First-principles data

We ran r2SCAN-D4/SMD//B3LYP-D4 on the aqueous cleavage of the Si-Si bond of Si(OH)-Si at a corner of a ten-atom cage cut from silicon and capped with H, as on a (111) face (a cluster model of silicon) by water (3 further explicit waters, in pure water, associative path) (remark: this method missed its lab check; the vibrations don't confirm a saddle) and found that its Gibbs energy of the first transition state relative to the separated reactants (Si-O forms and H transfer, 25 °C) is 87.7 kJ/mol.

We ran r2SCAN+rVV10//rev-vdW-DF2 on the reaction hfac* + O* → CF3C(O)CC(CF3)O* + OH* on Ir(211) (hfac: hexafluoroacetylacetonate) (remark: the same calculation in rev-vdW-DF2 missed its lab check; a much lower path may exist) and found that its activation barrier from the separately adsorbed reactants is 1.85 eV.

We ran ωB97M(2)//PBE0-D3(BJ) on the gas-phase reaction Ru(EtCp)(dmpd) + HF → Ru(EtCp)F + Hdmpd (dmpd: 2,4-dimethylpentadienyl) (remark: not checked against measurements) and found that its reaction enthalpy at 298 K is 195.1 kJ/mol.

We ran LDA on r2SCAN+rVV10 geometries on a free-standing (001) slab of polar orthorhombic (Pca21) ZrO2 with 6 cation layers (polar axis c, with 1 × (NH2⁻ added on the positive face and H⁺ added on the negative face) per 27 Å² cell) (remark: not checked against measurements; rough, as the bare film leaves this phase) and found that its energy change from the bare film (per pair of charges put on the faces, taking up NH3, negative if favorable) is -1.681 eV.

We ran HSE06 on wurtzite GaN with Mg on 8.33% of the cation sites and O on 8.33% of the anion sites (stress-free, one quasi-random Ga44Mg4N44O4 cell) (remark: this method missed its lab check) and found that its computed band gap (counting any defect levels) is 3.14 eV.

When an isolated neutral Ar–Co atom pair (lowest electronic state found, classical scattering by the repulsive part of the potential, Co striking Ar at rest, by laboratory energy) is calculated with scalar-relativistic r2SCAN (remark: not checked against measurements), the nuclear stopping cross section (at 248 eV) is 362 eV Å², the nuclear stopping cross section (at 743 eV) is 641 eV Å², the nuclear stopping cross section (at 2475 eV) is 1140 eV Å² and the nuclear stopping cross section (at 7426 eV) is 1630 eV Å².

When the etch step (*O)3Si(NH2) + HF(g) + H2O(g) → (*O)3SiF + H2O(g) + NH3(g) (HF replacing NH2, with H2O as the proton's relay) on α-cristobalite SiO2(101) surface with 4.9 single silanols/nm² (1.63 nm² cell) is calculated with transition-state theory on HSE06-D3(BJ)//r2SCAN+rVV10 with a ωB97M-V cluster correction (remark: r2SCAN+rVV10 missed its lab check on barriers; the products lie above the transition state), the log10 of the rate constant of crossing the barrier in s⁻¹ (from the adsorbed state, 25 °C) is 1.6, the log10 of the rate constant of crossing the barrier in s⁻¹ (from the adsorbed state, 250 °C) is 5.7 and the log10 of the rate constant of crossing the barrier in s⁻¹ (from the adsorbed state, 600 °C) is 7.8.

We ran r2SCAN+rVV10 on the reaction N-BCl2* + NH3 → N-BCl(NH2)* + HCl (co-reactant's ligand exchange; following N-H* + BCl3 → N-BCl2* + HCl; the grafted B is bonded to one NH of the surface) on β-Si3N4(0001) surface with 6.0 NH2/nm² and 6.0 NH/nm² (1.50 nm² cell) and found that its zero-point correction to the activation barrier (from the adsorbed state) is -0.04 eV, its zero-point correction to the transition-state energy (relative to the separated reactants) is 0.14 eV, its zero-point correction to the adsorption energy before reaction is 0.18 eV and its zero-point correction to the reaction energy (from the separated reactants to the separated products) is -0.03 eV.

When CH/Ru(10-11) is calculated with RPBE//rev-vdW-DF2 (remark: the same calculation in rev-vdW-DF2 missed its lab check), the formation energy (against CH4(g) and H2(g)) is 0.40 eV.

When a regular Si-Si bond with added H near the interface of Si4O5N2 on Si(001) (1.0 Å into the Si from interface 1) is calculated with r²SCAN (remark: one site in one model; the passivant doesn't stay bonded at the defect; the defect moves or rebonds away from this site; the same calculation in HSE06 missed its lab check), the transition level above valence band of Si (+1/0) is 0.66 eV.

We ran scalar-relativistic r2SCAN on an isolated neutral C–Kr atom pair (lowest electronic state found) and found that its highest occupied orbital energy (0.4 Å apart) is -3.47 eV, its highest occupied orbital energy (0.45 Å apart) is -3.27 eV, its highest occupied orbital energy (0.5 Å apart) is -3.23 eV, its highest occupied orbital energy (0.6 Å apart) is -3.08 eV, its highest occupied orbital energy (0.7 Å apart) is -3.86 eV and its highest occupied orbital energy (0.8 Å apart) is -4.48 eV.

We ran scalar-relativistic r2SCAN on an isolated neutral Ar–Cd atom pair (lowest electronic state found) and found that its highest occupied orbital energy (1.3 Å apart) is -3.82 eV, its highest occupied orbital energy (1.4 Å apart) is -3.83 eV, its highest occupied orbital energy (1.5 Å apart) is -3.87 eV, its highest occupied orbital energy (1.6 Å apart) is -3.95 eV, its highest occupied orbital energy (1.8 Å apart) is -4.17 eV and its highest occupied orbital energy (2 Å apart) is -4.44 eV.

When the gas-phase dissociation LaCl2(NCO) → LaCl2 + NCO is calculated with r2SCAN-D4//ωB97X-D3(BJ) (remark: not checked against measurements), the bond dissociation energy at 0 K is 5.08 eV.

We ran scalar-relativistic CCSD(T) on an isolated neutral Os–Pb atom pair (lowest electronic state found, relative to the separate atoms) (remark: not checked against measurements; lacks spin-orbit coupling, which matters here) and found that its interaction energy (2 Å apart) is 1.958 eV and its interaction energy (2.2 Å apart) is -1.423 eV.

When vacancy-mediated fluorine diffusion on the oxygen sublattice in bixbyite In2O3 (path: the lowest for long-range travel, charge +3) is calculated with r²SCAN (remark: the pair may not be bound; a rival form or path lies close; not checked against measurements), the migration volume (positive if pressure raises the barrier) is 3.1 Å³, the slope of the migration barrier with tensile biaxial strain in the (001) plane (minimum over orientations) is -68 meV/%, the slope of the migration barrier with tensile biaxial strain in the (001) plane (maximum over orientations) is -3 meV/%, the slope of the migration barrier with tensile strain under uniaxial stress along [110] (minimum over orientations) is -48 meV/% and the slope of the migration barrier with tensile strain under uniaxial stress along [110] (maximum over orientations) is 30 meV/%.

When ZrNi2Al5 in I4/mmm, #139 is calculated with RPBE + Boltzmann transport (remark: the same calculation in r2SCAN missed its lab check), the phonon-limited resistivity at 373 K (along a) is 16.1 μΩ cm, the phonon-limited resistivity at 373 K (along c) is 36.4 μΩ cm and the phonon-limited resistivity at 373 K (averaged over directions) is 19.8 μΩ cm.

We ran rev-vdW-DF2 on CH3NCH adsorbed on Si-terminated C49-TiSi2(021) (axes a < c < b) and found that its net Bader charge on the adsorbate is -0.80 e, its work function change on adsorption (one adsorbate per 1.36 nm²) is -0.55 eV and its highest harmonic wavenumber of the adsorbate is 3005 cm-1.

We ran optB88-vdW//rev-vdW-DF2 on Al(CH3)* + H* -> Al* + CH4* on CoAl(110) (Al/Co termination) (remark: this method puts whole depositions too far uphill) and found that its reaction energy (each species adsorbed separately) is 0.93 eV.

When the reaction CH3N(CH)CH3* → CH3N(C)CH3* + H* on Rh(111) is calculated with r2SCAN+rVV10//rev-vdW-DF2 (remark: not checked against measurements; the slab's lower magnetic state isn't used), the reaction energy (each species adsorbed separately) is -0.57 eV.

We ran ωB97M-V/SMD//B3LYP-D4 on the aqueous cleavage of the Si-Ge bond of Si(OSiH3)2(GeH3)-GeH3 (a cluster model of SiGe under its native oxide) by F⁻ (3 further explicit waters, etchant at 1 mol/L, associative path) (remark: this method missed its lab check) and found that its electronic energy of the third intermediate relative to the separated reactants (with the bond broken and a new group on the center) is -46.2 kJ/mol, its electronic energy of the fourth transition state relative to the separated reactants (H transfer) is -35.1 kJ/mol and its electronic energy of the product complex relative to the separated reactants is -147.4 kJ/mol.

We ran r²SCAN on an O atom (bonded to 2 In and 1 Ga; 2.76 Å from the defect) at interstitial H (charge -1; as H on metal; nearest metals In at 1.9 Å, In at 2.0 Å, In at 3.2 Å, In at 3.4 Å and In at 3.5 Å) in amorphous indium gallium oxide with an atomic In:Ga ratio of 3:1 (remark: not checked against measurements; a learned potential made the glass; usually not the lowest form at this charge; without the cell's charged background, about 0.2 eV higher per unit of positive charge; with the core hole its sign may differ) and found that its initial-state O 1s binding-energy shift (relative to its element's mean in the defect-free film) is 0.10 eV and its initial-state O 1s binding-energy shift (relative to the same atom without the defect) is -0.18 eV.

When the O-site N dopant in amorphous InGaZnO (In/Ga/Zn = 1/1/2) (at an O site originally bonded to Ga at 1.86 Å, Ga at 1.88 Å, Zn at 1.99 Å) is calculated with r²SCAN (remark: a learned potential made the glass; not checked against measurements, and a related check on crystals missed; a single hole may be bound too weakly; one site in one model), the transition level below conduction band (0/-1) is 0.52 eV and the transition level above valence band (0/-1) is 0.81 eV.

We ran r²SCAN on GaN with 25% cation-site Lu doping in the layered-hexagonal (h-BN-type) phase, layers held planar (stress-free, one quasi-random Ga36Lu12N48 cell) (remark: not checked against measurements) and found that its lattice constant a is 3.459 Å and its lattice constant c is 4.714 Å.

When adsorbed H2S on bare Cu(111) (coverage 1.14 per nm², intact) is calculated with r2SCAN+rVV10 (remark: this method missed its lab check), the adsorption energy (negative if bound) is -0.58 eV.